ordered Pd2Ge0.5Si0.5 (space group #12) by GGA-PBE → density of states within about 0.4 eV of the Fermi level 0.417 states/eV per atom
VNb4ZrN6 (space group #156), lattice fixed to that of RuNb4VN6 by GGA-PBE → density of states within about 0.4 eV of the Fermi level 0.522 states/eV per atom
W2CuMgO8 (space group #3) by GGA-PBEsol (remark: doubtful) → density of states within about 0.4 eV of the Fermi level 0.221 states/eV per atom, largest spin moment on one atom 0.621 μB
Pb5Ge7 (space group C2), on the lattice of Sn5Ge7 by r²SCAN → density of states within about 0.4 eV of the Fermi level 0.447 states/eV per atom
Ga2B4N5As (space group #156), at p = 1 GPa by PBE+D3(BJ) → density of states within about 0.4 eV of the Fermi level 0.189 states/eV per atom
Ni3Pt5Ge2Si6 (space group #6), [100] axis strained uniaxially by -1.2% by GGA-PBE → density of states within about 0.4 eV of the Fermi level 0.284 states/eV per atom, energy relative to the unstrained cell 1.056 meV/atom, uniaxial stress, positive in tension -1.944 GPa
HfW3S4Se4 (space group #187) by r²SCAN → density of states within about 0.4 eV of the Fermi level 0.157 states/eV per atom
SnWS3Se (space group Ima2) by GGA-PBEsol → density of states within about 0.4 eV of the Fermi level 0.386 states/eV per atom
CuSn5O6 (space group Cm), at 10 GPa by LDA → density of states within about 0.4 eV of the Fermi level 0.261 states/eV per atom
Pt2RuTiSi8 (space group #65), at p = 12 GPa by r²SCAN → density of states within about 0.4 eV of the Fermi level 0.304 states/eV per atom
Mn2CrS3 (space group #12) by WC → density of states within about 0.4 eV of the Fermi level 0.533 states/eV per atom, spin polarisation near the Fermi level -28.15 %, largest spin moment on one atom 2.945 μB
YInGaAs3 (space group C2/m) by GGA-PBE → density of states within about 0.4 eV of the Fermi level 0.440 states/eV per atom